Simulation summary

crystal	symmetry	case	theory	remark	result	experiment
Pb3Si3C2	P3m1	-	TPSS	-	near-Fermi-level density of states (DOS, window half-width ≈ 0.2 eV) 0.396 states/eV per atom	-
cubic PbIn$_2$	Fd-3m, cubic	-	PBE+rVV10L	-	near-Fermi-level density of states (DOS, window half-width ≈ 0.2 eV) 0.502 states/eV per atom	-
NiAs-type CrSb	-	at 10 gigapascals	DFT (LDA)	-	near-Fermi-level density of states (DOS, window half-width ≈ 0.2 eV) 0.743 states/eV per atom; spin polarisation near the Fermi level 23.56 %; highest spin magnetic moment among all atomic sites 2.053 Bohr magnetons	CrSb (hexagonal, P63/mmc) at ambient pressure: ordered moment = 2.7 μB (for Cr, neutron diffraction)
HfTiGe2	Cmmm	+0.75% biaxial strain in the (100) plane	DFT-PBEsol	-	near-Fermi-level density of states (DOS, window half-width ≈ 0.2 eV) 0.480 states/eV per atom; strain energy 1.046 meV atom⁻¹; average in-plane stress (tensile positive) 1.302 GPa	-
Ga3Al	I4/mmm	-	DFT (LDA)	-	near-Fermi-level density of states (DOS, window half-width ≈ 0.2 eV) 0.393 states/eV per atom; Fermi-surface average of v$_F$ 14.55 10⁵ m/s	-
cubic Ag$_4$Pt	Im-3m, cubic	-	DFT-PBEsol	-	near-Fermi-level density of states (DOS, window half-width ≈ 0.2 eV) 0.266 states/eV per atom	-
CGeSi4	Imm2	+1.5% uniaxial strain along [100]	DFT-PBEsol	-	near-Fermi-level density of states (DOS, window half-width ≈ 0.2 eV) 0.085 states/eV per atom; strain energy 1.718 meV atom⁻¹; tension-positive uniaxial stress 2.241 GPa	-
trigonal NiCo$_4$Fe	P3m1, trigonal	biaxially strained by +1% in the (0001) plane	optB88-vdW	-	near-Fermi-level density of states (DOS, window half-width ≈ 0.2 eV) 0.960 states/eV per atom; spin polarisation near the Fermi level -62.63 %; highest spin magnetic moment among all atomic sites 2.416 Bohr magnetons; strain energy 2.623 meV atom⁻¹; average in-plane stress (tensile positive) 3.953 GPa	-
trigonal Nb$_2$BiSbS$_4$	P-3m1, trigonal	lattice parameters set to BiNb$_2$AsS$_4$ values	revPBE	doubtful	near-Fermi-level density of states (DOS, window half-width ≈ 0.2 eV) 0.211 states/eV per atom	-
A15 Nb3Si	Pm-3n	on the lattice of Nb3Ge	WC	-	near-Fermi-level density of states (DOS, window half-width ≈ 0.2 eV) 1.336 states/eV per atom	-
PdNi	R-3m	+0.75% biaxial strain in the (0001) plane	revTPSS	-	near-Fermi-level density of states (DOS, window half-width ≈ 0.2 eV) 1.287 states/eV per atom; Fermi-surface average of v$_F$ 3.153 10⁵ m/s; spin polarisation near the Fermi level -73.66 %; highest spin magnetic moment among all atomic sites 0.813 Bohr magnetons	-
tetragonal ReWO$_6$	P4/mmm, tetragonal	sheared by +1.2% between the [001] and [100] axes	rev-vdW-DF2	-	near-Fermi-level density of states (DOS, window half-width ≈ 0.2 eV) 0.163 states/eV per atom; strain energy 0.424 meV atom⁻¹; shearing stress 0.828 GPa	-
Cd3MgTe4	Cmmm	-	PBE+D3(BJ)	-	near-Fermi-level density of states (DOS, window half-width ≈ 0.2 eV) 0.341 states/eV per atom	-
Fe3NiB2	Fmm2	+3.6% shear strain between [100] and [010]	DFT-PBE	-	near-Fermi-level density of states (DOS, window half-width ≈ 0.2 eV) 0.590 states/eV per atom; spin polarisation near the Fermi level -13.78 %; highest spin magnetic moment among all atomic sites 2.159 Bohr magnetons	-
IrCu	R-3m	-	DFT-PBEsol	-	near-Fermi-level density of states (DOS, window half-width ≈ 0.2 eV) 1.168 states/eV per atom; Fermi-surface average of v$_F$ 3.659 10⁵ m/s	-
YInN2	P4/mmm	-	DFT-PBEsol	doubtful	near-Fermi-level density of states (DOS, window half-width ≈ 0.2 eV) 0.039 states/eV per atom	-